compound & symmetry & system & method & remark & result & experiment \\
\hline
Zr2HfSe3Te2S & Cm & - & rev-vdW-DF2 & - & calculated VBM–CBM gap 0.00 eV & - \\
IrLaGe2 & Cmcm & - & r2SCAN+SOC & - & DOS within ~0.2 eV of EF 0.500 states/eV per atom & - \\
CoSrAsO6 & P312 & - & r²SCAN & - & V/N 12.3 Å³ per atom & - \\
Bi3Co2MnS6 & C2/m & - & HSE06 & doubtful & alloy formation enthalpy from the R-3m parent compounds MnBiS2 and CoBiS2 23.26 meV atom⁻¹ & - \\
Zr2BN & Cmcm & (001) face, thickness t = 4.8 Å & r²SCAN & - & surface energy σ 2.57 J m-2 & - \\
Cu2Ag7 & P-3m1 & (10-10) face, thickness t = 9.8 Å & SevenNet-l3i5 (machine-learned potential) & - & surface energy σ 0.79 J m-2 & - \\
Ga3AlN3P & Pm & Si substituting for N (site 1 of 3), 1 in 12 & r2SCAN+D3(BJ) & - & energy of substitution 4.25 eV & - \\
In2PSb & P3m1 & Ge_P, site fraction 1/9 & AM05 & doubtful: it includes the strain energy of another functional's geometry & energy of substitution 0.57 eV & - \\
CuNiCo & P4/nmm & (100) face, thickness t = 3.7 Å & r²SCAN & - & net magnetization 0.92 μB/atom & - \\
CaSr3Ba3 & P63/m & (0001) face, thickness t = 13.7 Å & vdW-DF-cx & doubtful: it includes the strain energy of another functional's geometry & surface energy σ 0.53 J m-2 & - \\
Ag2Te3Mo3O16 & C2 & neutral V_O (site 6 of 8), 24-atom host supercell & HSE06 & - & calculated electronic gap between occupied and empty levels 2.115 eV; total spin moment ms of the cell 2 μB; largest single-site spin moment (m_max) 0.863 μB & - \\
GaIn4AsSb4 & R3m & (11-20) face, thickness t = 4.5 Å & PBEsol & - & surface energy σ 0.38 J m-2 & - \\
PdBaO3 & P63mc & (10-10) face, thickness t = 9.8 Å & r2SCAN+D3(BJ) & - & electron affinity χ 2.19 eV & - \\
Na2PdH4 & I4/mmm & Ag substituting for Pd, 1 in 4 & MS0 & doubtful: it includes the strain energy of another functional's geometry & energy of substitution 2.57 eV & - \\
Al4Au3Ca2Si2 & Cmmm & (110) face, thickness t = 8.1 Å & vdW-DF-cx & - & DOS within ~0.2 eV of EF 0.417 states/eV per atom & - \\
Al2CoHf & Cmcm & (001) face, thickness t = 9.9 Å & r²SCAN & - & average nearest-neighbour interatomic distance 2.459 angstrom; slab thickness d between the centres of the outermost atoms 9.060 angstrom; closest atom–atom distance 2.384 angstrom & - \\
InPtY2 & P4/mmm & (110) face, thickness t = 7.5 Å & optB88-vdW & doubtful: it includes the strain energy of another functional's geometry & surface energy σ 1.19 J m-2 & - \\
Co4ScSb2 & P42/mnm & Nb_Sc, site fraction 1/4 & SevenNet-l3i5 (machine-learned potential) & - & energy of substitution 2.08 eV & - \\
Pd2Nb & I4/mmm & (100) face, thickness t = 10.0 Å & PBEsol & - & work function φ 4.44 eV & - \\
Sc4AsSe4 & I4/m & (001) surface, 8.1 Å film & BEEF-vdW & - & DOS within ~0.2 eV of EF 0.381 states/eV per atom & - \\
Cu2GeSe3 & Cmc21 & - & r2SCAN+D3(BJ)-ATM & - & calculated smallest valence-to-conduction band gap at the same k-point 0.187 eV & Cu2GeSe3 (Imm2): band gap = 0.78 eV (direct) \\
ZrP2O6F2 & P-3 & neutral V_P, 33-atom host supercell & r2SCAN+D3(BJ) & - & avg. 1NN radial relaxation around the defect (+ outward, − inward) -0.298 angstrom; maximum change in position of a host atom 1.016 angstrom & - \\
Ca4Ba3 & I4/mmm & (101) face, thickness t = 9.2 Å & BEEF-vdW & doubtful: it includes the strain energy of another functional's geometry & surface energy σ 0.44 J m-2 & - \\
BiHgCsF6 & P312 & - & HSE06 & - & V/N 23.7 Å³ per atom & - \\
NiSc & Pm-3m & (110) face, thickness t = 17.7 Å & r²SCAN & - & surface energy σ 1.41 J m-2 & - \\
NiY5Te4 & I4/m & - & r²SCAN & - & length of lattice vector a 9.654 angstrom; lattice constant c 6.107 angstrom; mass density 5.915 g/cc; average nearest-neighbour interatomic distance 2.861 angstrom; average distance d_avg from Ni to the 4 nearest atoms 2.637 angstrom & - \\
GaZr4Sb & P4/mcc & Zn_Ga, site fraction 1/4 & HSE06 & doubtful: it includes the strain energy of another functional's geometry & energy of substitution 1.34 eV & - \\
Mo2SnSe6 & Cm & neutral Se-on-Mo antisite (site 2 of 2), 27-atom cell & rVV10 & - & DOS within ~0.4 eV of EF 0.448 states/eV per atom & - \\
NbFeBa2O6 & P4/mmm & Ta_Nb, site fraction 1/4 & PBEsol & not the ground state & energy of substitution -0.64 eV & - \\
BaAg2VSe4 & I222 & - & AM05 & - & DOS within ~0.4 eV of EF 0.343 states/eV per atom; spin polarization ratio near the Fermi energy 89.26 %; largest single-site spin moment (m_max) 1.141 μB & - \\
MnW2B4 & Immm & - & PBEsol & - & DOS within ~0.4 eV of EF 0.456 states/eV per atom; spin polarization ratio near the Fermi energy -0.19 %; largest single-site spin moment (m_max) 1.805 μB & - \\
TiNi4P2 & P42/mnm & (001) surface, 7.0 Å film & HSE06 & - & calculated VBM–CBM gap 0.00 eV & - \\